{"formula": "SiO2 on Si(001) (model 2)", "case": "Si atom (bonded to 4 O at 1.62 to 1.65 Å; 3.9 Å from the defect's centre; 2.3 Å into the amorphous SiO2 from the interface) at interstitial H (charge +1; 5.4 Å into the amorphous SiO2 from the interface) in a stack", "xc": "r2SCAN ΔSCF on HSE06 geometries", "remark": "atoms' shifts narrowly missed their lab check; one small model of the interface; the frozen core made Si's shifts 12% too large in test molecules; includes this model's interface dipole", "core-level Si 2p binding-energy shift (relative to the mean line inside the Si without the defect) [eV]": 5.12}